We ran RPBE//r2SCAN+rVV10 on the reaction Zr* + 4 F* + 2 SiBr4(g) → Zr vacancy + ZrF2Br2(g) + 2 SiFBr3(g) at a top Zr atom (originally bonded to already come out onto the surface, 6.4 Å from its site, and has 6 F) on surface-fluorinated monoclinic ZrO<sub>2</sub>(-111) (F coverage: 18.0 atoms/nm²) (reconstructed surface, 1.33 nm² cell) (remark: r2SCAN+rVV10 missed its lab check on which materials etch; the surface has many rebuilt forms, and lower ones may exist; the surface is metastable, as it has a lower form) and found that its overall ΔE per removed atom is 0.45 eV.
We ran r2SCAN+rVV10 on the etch reaction MgCl2(s) + 2 iPrOH(g) → Mg(OiPr)2(g) + 2 HCl(g) of bulk MgCl<sub>2</sub> crystal (R-3m) and found that its overall ΔE per removed atom is 4.45 eV.
We ran rev-vdW-DF2//r2SCAN+rVV10 on the reaction Hf* + 4 Hhfac(g) → Hf vacancy holding 4 H + Hf(hfac)4(g) at a top Hf atom (originally bonded to 5 O) on clean amorphous HfO<sub>2</sub> surface (lateral cell area of 1.19 nm²) (remark: r2SCAN+rVV10 missed its lab check on which materials etch; one patch of a glass that a learned potential made) and found that its overall ΔE per removed atom is -4.04 eV.
We ran r2SCAN+rVV10 on the reaction Zr* + 4 F* + Ga(NMe2)3(g) → Zr vacancy + ZrF3(NMe2)(g) + GaF(NMe2)2(g) at a top Zr atom (originally bonded to 6 F) on ZrF<sub>4</sub>(-111) in the β phase (lateral cell area of 1.80 nm²) (remark: this method missed its lab check on which materials etch) and found that its overall ΔE per removed atom is 3.14 eV.
When the etch reaction LaF3(s) + DME(g) → LaF3(DME)(g) (DME = 1,2-dimethoxyethane) of bulk LaF<sub>3</sub> crystal (P-3c1) is calculated with ωB97M-V//r2SCAN+rVV10 (remark: only r2SCAN+rVV10 has a lab check's verdict), the overall ΔE per removed atom is 3.16 eV.
We ran rev-vdW-DF2//r2SCAN+rVV10 on the reaction Hf* + 4 F* + PEt3(g) → Hf vacancy + HfF4(PEt3)(g) at a top Hf atom (originally bonded to 6 F) on (100) facet of HfF<sub>4</sub> (lateral cell area of 1.52 nm²) (remark: not checked against measurements) and found that its overall ΔE per removed atom is 1.78 eV.
We ran RPBE//r2SCAN+rVV10 on the reaction In* + 3 F* + H2(g) → In vacancy + InHF2(g) + HF(g) at a top In atom (originally bonded to 3 O and 3 F) on fluorinated (111)-oriented slab of bixbyite In<sub>2</sub>O<sub>3</sub> with 3.4 × 10¹⁴ fluorine atoms per cm² (lateral cell area of 1.78 nm²) (remark: r2SCAN+rVV10 missed its lab check on which materials etch) and found that its overall ΔE per removed atom is 3.91 eV.
When the reaction Cu* + 2 HCOOH(g) → Cu vacancy holding 2 H + Cu(HCOO)2(g) at a top Cu atom (originally bonded to 3 O) on adsorbate-free CuO(111) (lateral cell area of 1.39 nm²) is calculated with rev-vdW-DF2//r2SCAN+rVV10 (remark: r2SCAN+rVV10 missed its lab check on which materials etch; another spin state is close in energy; its electronic state is in doubt; r2SCAN+rVV10 distorts this crystal's cell), the overall ΔE per removed atom is 0.16 eV.